Simulation summary

[PET-MAD-S 1.6 (machine-learned potential)] delta′-Ti2N (I41/amd), +2% biaxial strain in the (100) plane, other dimensions held: E_strain = 12.93 meV/atom, avg. in-plane stress (+ = tension) = 7.955 GPa
[PBE] ordered Ge0.9Si0.1 (I-4m2), +2.25% shear strain between [001] and [110]: E_strain = 2.063 meV/atom, shearing stress (τ) = 1.248 GPa
[PET-MAD-S 1.6 (machine-learned potential)] Hf2SiN4 (Fd-3m), +3% biaxial strain in the (111) plane: E_strain = 34.45 meV/atom, avg. in-plane stress (+ = tension) = 15.50 GPa
[PBEsol+D3(BJ)] Cu2SnS3 (Cc), +2.4% biaxial strain in the (001) plane: E_strain = 9.098 meV/atom, avg. in-plane stress (+ = tension) = 3.392 GPa
[rigid-ion Morse (force field)] Mn2NiO3 (P-3m1), -1.6% uniaxial strain along [0001]: E_strain = 1.799 meV/atom, uniaxial stress (tension positive) = -3.455 GPa
[PBE] scandium indium gallium oxide ScInGa2O6 (R3), +3% biaxial strain in the (0001) plane, other dimensions held (remark: doubtful): E_strain = 25.02 meV/atom
[PBEsol] thallium aluminum antimonide TlAlSb2 (P-4m2), +1.5% shear strain between [100] and [001]: E_strain = 0.600 meV/atom, shearing stress (τ) = 0.392 GPa
[PBEsol] scandium yttrium aluminum nitride Sc2Y2AlN5 (R3m), +1.5% biaxial strain in the (0001) plane: E_strain = 6.868 meV/atom, avg. in-plane stress (+ = tension) = 6.225 GPa
[SevenNet-0 (machine-learned potential)] potassium bismuth hafnium oxide KBiHf2O6 (Pmm2), +3% uniaxial strain along [010], other dimensions held: E_strain = 8.292 meV/atom, uniaxial stress (tension positive) = 5.912 GPa
[MACE-MPA-0 (machine-learned potential)] ordered W0.5Mo0.5Al5 (P312), -1% biaxial strain in the (0001) plane: E_strain = 2.706 meV/atom, avg. in-plane stress (+ = tension) = -2.934 GPa
[PBE] BaPbSn2O6 (I-42m), +3% biaxial strain in the (001) plane, other dimensions held: E_strain = 21.71 meV/atom, avg. in-plane stress (+ = tension) = 7.786 GPa
[PBEsol] SnGeBi4Te8, isolated sheet, +2% uniaxial strain in its plane, at right angles to a shortest lattice vector, other dimensions held: E_strain = 2.125 meV/atom, σ2D (uniaxial, tensile positive) = 1.560 N/m
[PET-OMat-S (machine-learned potential)] In2Ga2P3As (R3m), +3% uniaxial strain along [0001], other dimensions held: E_strain = 8.365 meV/atom, uniaxial stress (tension positive) = 3.579 GPa
[PBE] MgZn2O3 (Cmc21), +3% biaxial strain in the (001) plane, other dimensions held: E_strain = 18.34 meV/atom, avg. in-plane stress (+ = tension) = 7.685 GPa
[PET-OMAD-S (machine-learned potential)] HfTiN2 (P4/mmm), +2% biaxial strain in the (001) plane, other dimensions held: E_strain = 17.43 meV/atom, avg. in-plane stress (+ = tension) = 12.35 GPa
[PBE+D4] rock salt lithium chloride, +3% biaxial strain in the (110) plane: E_strain = 6.971 meV/atom, avg. in-plane stress (+ = tension) = 2.130 GPa